First-principles data

Task: estimate the DFT-HSE06 result for the (10$\bar{1}$1) facet of rhombohedral RhPd$_{4}$ (R$\bar{3}$m, no. 166) (film thickness 4.7 Å).
Answer: work function 5.0 eV